DFT results

Ta incorporated on the Zr sublattice adjacent to the O vacancy in baddeleyite (ZrO2) (charge 0, spin 1/2, on the O site with 4 Zr at a mean 2.21 Å, about C1 symmetry, nucleus: Zr with 7 O at 2.04 to 2.27 Å, 3.58 Å from the atom with the most spin) was studied in r2SCAN on HSE06 geometries (remark: hardly checked against measurements for such a metal; the isotropic part is numerically unsure by about 3 MHz; the isotropic part lacks core polarization; in a test radical the isotropic part was over 25% off the all-electron value), where its isotropic ⁹¹Zr HFCC equals -4.46 MHz.

Within PBEsol on HSE06 geometries, N incorporated on the O sublattice adjacent to Si incorporated on the Hf sublattice in ordered Hf0.5Zr0.5O2 (Pc) (polar orthorhombic phase, Hf and Zr in alternate (001) planes, charge 0, spin 1/2, on the O site with 2 Hf and 1 Zr at a mean 2.11 Å, about C1 symmetry, nucleus: Zr with 6 O at 2.11 to 2.31 Å and 1 N at 2.32 Å, 2.32 Å from the atom with the most spin) (remark: this charge is never the stable one; the isotropic part is numerically unsure by about 3 MHz; the isotropic part lacks core polarization) is found to have an isotropic ⁹¹Zr HFCC of 12.2 MHz.